DFT results

rev-vdW-DF2//r2SCAN+rVV10 run on (10-10)-oriented β-Si3N4 whose initially bare surface has lost 2 N and gained 3 O at each of 1.5 sites per nm², reaction 2 N(surface) + 3 H2O(g) → 3 O(surface) + 2 NH3(g), 1.32 nm² cell (remark: not checked against measurements; a rebuilt layer, which a real surface needn't reach) finished: mean ΔE_rxn from zero up to this coverage = -6.96 eV, mean energy change of the reaction on going from 0.8 nm⁻² to this coverage = -7.14 eV
r2SCAN+rVV10//rev-vdW-DF2 run on step from cyclo[C(CHCH)CHCHCHCHCH]* and O* (initial state) to cyclo[C(CCH)CHCHCHCHCH]* and OH* (final state) on the Mo(110) facet (remark: the same calculation in rev-vdW-DF2 missed its lab check) finished: activation energy Ea (reference: reactants adsorbed separately) = 2.00 eV
DFT (r2SCAN) run on NiAl (CsCl prototype), Σ5 (310)[001] symmetric tilt GB, Ti on Al site, one solute atom per 0.78 nm² (remark: not checked against measurements) finished: minimum segregation energy over all sites, relative to a substitutional site in bulk NiAl (negative if bound) = -0.29 eV
B2GP-PLYP-D3(BJ)//ωB97X-D3(BJ) run on dissociative electron ionisation of an isolated SF3Br molecule giving neutral SF3, Br⁺ and 2 outgoing electrons (remark: not checked against measurements) finished: thermochemical threshold at 0 K = 13.36 eV
r2SCAN+rVV10 run on 2×1-reconstructed Si(001), otherwise H-terminated, reaction PH2* + H* → PH* + H2(g) (elimination from an adsorbed fragment; the group's H leaves with the other site's H, and its P atom bonds to that site) at the two atoms of one dimer (Si-PH2 and Si-H), 2.36 nm² cell finished: ZPE correction to the barrier = -0.13 eV, zero-point vibrational energy (ZPVE) correction to the reaction energy for forming the separated products = -0.15 eV
scalar-relativistic r2SCAN run on an isolated pair of neutral Lu and Tl atoms, lowest electronic state found, positive if the Tl end is positive finished: electric dipole moment μ(r = 1.6 Å) = -0.78 D, electric dipole moment μ(r = 1.8 Å) = -0.75 D, electric dipole moment μ(r = 2 Å) = -0.81 D, electric dipole moment μ(r = 2.2 Å) = -1.09 D, electric dipole moment μ(r = 2.4 Å) = -1.41 D, electric dipole moment μ(r = 2.6 Å) = -1.65 D
DFT (r2SCAN) run on a-In-Ga-O (cation ratio In:Ga = 1:5), O atom (bonded to 2 In and 2 Ga at 1.90 to 2.54 Å), defect-free, quenched sample 1 (remark: such values missed their lab check; a learned potential made the glass) finished: ¹⁷O quadrupole coupling C_Q (eQV_zz/h) = 3.99 MHz, EFG asymmetry parameter η = 0.44
DD-PBE0 on HSE06 geometries run on OZn, Cu_Zn–H_i, charge +1, spin 1/2, about Cs symmetry, nucleus: Zn with 4 O at 1.96 to 1.98 Å, 3.37 Å from the atom with the most spin, mean of 2 alike (remark: the isotropic part lacks core polarization) finished: isotropic hyperfine coupling constant of ⁶⁷Zn = -1.70 MHz, axial hyperfine parameter b(⁶⁷Zn) (where A∥ = a + 2b) = 0.24 MHz
PBEsol on HSE06 geometries run on GaP, V_Ga–V_P, charge +2, spin 1, about Cs symmetry, nucleus: P with 3 Ga at 2.35 to 2.36 Å, 3.67 Å from the atom with the most spin, mean of 2 alike finished: local spin population from Voronoi analysis = 0.331 electrons
PBEsol ΔSCF on r2SCAN+rVV10 geometries run on bare, unpassivated (001) surface of the C54 polymorph of TiSi2, C atom (bonded to H and 2 C, and to Ti of the surface; one of 3 alike) of intact adsorbed Pt(MeCp)Me3, coverage 0.64 per nm² (remark: its lab check passed, but had no case like this; the thin slab distorts; the surface is metastable, as it has a lower form; partly dissociated, with a bond stretched by over 18%; at best metastable, as a reacted form is lower) finished: binding energy of the C 1s photoemission line (zero at the Fermi level, calibrated using one measured line) = 284.49 eV
r2SCAN-D4//ωB97X-D3(BJ) run on the gas-phase dissociative ionization e⁻ + AlCl2(NCO) → AlCl2⁺ + NCO + 2 e⁻ (remark: not checked against measurements) finished: thermochemical threshold at 0 K = 12.95 eV
harmonic transition-state theory on optB88-vdW//rev-vdW-DF2 run on dissociation of adsorbed SiBr2I2 into SiBrI2* and Br* on Si-terminated TaSi2(10-12) (remark: the same calculation in rev-vdW-DF2 missed its lab check on barriers; the path may rise further; only an estimate, as no saddle converged; further bonds break past the saddle) finished: log10 of the rate constant of the forward reaction in s⁻¹ at 200 °C = 10.5, log10 of the rate constant of the forward reaction in s⁻¹ at 300 °C = 10.9, log10 of the rate constant of the forward reaction in s⁻¹ at 400 °C = 11.2, 300 °C reverse rate constant per site at unit coverages, log10(k/s⁻¹) = -1.9, log10 of the reactive uptake coefficient per gas-surface collision at T = 300 °C = -0.7
PBEsol on r2SCAN+rVV10 geometries run on freestanding Ga2O3 membrane with (100) faces and 6 cation layers, taken from the β polymorph (C2/m), indexed on a 12.2 × 3.0 × 5.8 Å cell, 2×1 cell, with 2 H2O taken up on each face per 35 Å² cell (remark: not checked against measurements; sensitive to the arrangement of H) finished: absolute difference in E_vac between the top and bottom surfaces = 0.32 eV
PBE0-D3(BJ)/SMD//B3LYP-D4 run on HF2⁻-induced splitting of WO2(OH)-OWO2OH (WO3 model cluster) at its W–O bond under aqueous conditions, 3 further explicit waters, etchant at 1 mol/L, a path on which the metal first binds the new group (remark: this method missed its lab check; rough, as its top isn't a saddle; the metal has fewer neighbors than in many solids, so may react far more easily than its film; the metal may hold too few waters; ωB97M-V's barriers on metals are below measured ones; forms with a further bridge, which can be much lower, were left out) finished: Gibbs free energy barrier at 25 °C (largest rise from the reactants or any preceding minimum) = 36.3 kJ/mol, log10 of the per-bond transition state theory rate in s⁻¹ at 25 °C in 1 M etchant = 6.4
scalar-relativistic r2SCAN run on neutral Rh atom interacting with a neutral Ir atom in vacuum, lowest electronic state found, the interaction energy over the bare nuclei's repulsion (remark: not checked against measurements; lacks spin-orbit coupling, which matters here) finished: screening function at r = 1.8 Å = 9.87e-06, screening function at r = 2 Å = -0.000113, screening function at r = 2.2 Å = -0.000156
DFT (r2SCAN) run on amorphous In-Ga-Zn-O (In:Ga:Zn = 1:3:6), Ga atom (bonded to 5 O at 1.88 to 2.06 Å), defect-free, quenched sample 3 (remark: such values missed their lab check; a learned potential made the glass) finished: ⁷¹Ga quadrupolar coupling constant C_Q = -6.5 MHz, EFG asymmetry parameter η = 0.28